DFT results

crystal, space group, case, functional, remark, result
Cs2AcYS4, #10, "Br_{S} (next to 2 Ac and 1 Y), 1 in every 16 substituted", SevenNet-l3i5+D3(BJ) (machine-learned potential), -, substitution energy -0.46 eV
SnGeSe2, #156, -, HSE06, -, computed widest gap near the Fermi level 0.381 eV; computed gap between filled and empty levels 0.381 eV
Sr6AgPt, #148, -, r2SCAN, -, density 3.799 g/cm³; mean distance to the nearest neighbour 3.024 Å; mean distance from Pt to its 6 nearest neighbours 3.000 Å; mean distance from Ag to its 6 nearest neighbours 3.192 Å
Pd2AgAuZn, Cmcm, -, SG4, -, density of states within about 0.4 eV of the Fermi level 0.275 states/eV per atom; energy of mixing from Pd2Au2Zn and Pd2Ag2Zn in the I4/mmm structure -16.17 meV/atom
NaBiW2O8, C2/m, -, HSE06, -, volume 13.6 Å³/atom
Fe4RhPt, #216, "V_{Rh}[0], 24-atom host supercell", HSE06, -, density of states within about 0.4 eV of the Fermi level 0.438 states/eV per atom; spin polarisation near the Fermi level -51.48 %; net spin moment of the cell 50.66 μB; largest spin moment on one atom 3.141 μB
(110) HfPdAgAl surface, #216, 13.6-Å-thick slab, r2SCAN+D3(BJ)-ATM+SOC, -, work function 4.28 eV
Ga4Al4As7Sb, #8, "V_{As}[0] (site 7 of 7), relative to the pure elements, supercell of 32 atoms", r2SCAN+D4, doubtful: it includes the strain energy of another functional's geometry, formation energy 4.09 eV
(10-10) Pb2CdSTe2 surface, #164, 11.3-Å-thick slab, HSE06, -, ionization potential 4.88 eV
(100) LaIrAl3 surface, #107, 8.6-Å-thick slab, MGGAC, doubtful, density of states within about 0.2 eV of the Fermi level 0.563 states/eV per atom
Ca3Zn, #63, "V_{Ca}[0] (6-fold site), Ca-rich environment, 24 atoms per supercell", HSE06, doubtful: it includes the strain energy of another functional's geometry, formation energy 1.29 eV
KCaClBr2, #63, -, SevenNet-0 (machine-learned potential), -, lowest optical phonon at the zone centre (negative if imaginary) 34.91 cm⁻¹
Mn, #194, -, HSE06, -, density of states within about 0.4 eV of the Fermi level 0.810 states/eV per atom
Li2RaGeSe4, I-42m, -, PBEsol, -, elastic constant C13 24.49 GPa; elastic constant C33 45.59 GPa; elastic constant C44 15.82 GPa; Poisson's ratio (Hill average) 0.295; longitudinal speed of sound in a polycrystal 3.419 km/s; transverse speed of sound in a polycrystal 1.845 km/s
Mg9AgIn2, P4/mmm, "Hg substituting for In, 1 in 8", HSE06, -, density of states within about 0.4 eV of the Fermi level 0.367 states/eV per atom
MnPt3, P63/mmc, "(0001) surface, 4.5 Å film", r2SCAN, -, density of states within about 0.2 eV of the Fermi level 0.807 states/eV per atom; largest spin moment on one atom 4.231 μB
BaAu, #62, -, PBEsol, -, density of states within about 0.4 eV of the Fermi level 0.638 states/eV per atom
AuCoS2, R-3m, "(10-10) surface, 3.8 Å film", r2SCAN, -, magnetic moment 0.35 μB/atom
(010) CsSnFBr2 surface, #11, 10.9-Å-thick slab, r2SCAN, -, surface energy 0.21 J/m2
(010) CdZn3S3Te surface, #8, 4.0-Å-thick slab, PBEsol, -, ionization potential 6.01 eV
(001) SrPb2F6 surface, #71, 12.4-Å-thick slab, PBEsol, -, ionization potential 6.23 eV
BaMgCu2, R-3m, "(11-20) surface, 9.0 Å film", HSE06, doubtful: it includes the strain energy of another functional's geometry, surface energy 0.65 J/m2
In3Ga3AlSb7, #8, "H_{i}[0], 42-atom host supercell", r2SCAN+D3(BJ)-ATM, doubtful, net spin moment of the cell 0.500 μB; largest spin moment on one atom 0.031 μB
MgCdZn6S8, #111, "Zn_{S}[0] (next to 1 Mg and 3 Zn), relative to the pure elements, supercell of 32 atoms", PBEsol, -, formation energy 4.79 eV